compound & symmetry & theory & remark & highest zone-center phonon [cm-1] \\
\hline
Pd3Al2Sn3 & R-3m & PET-OMAD-S (machine-learned potential) & without LO-TO splitting & 359 \\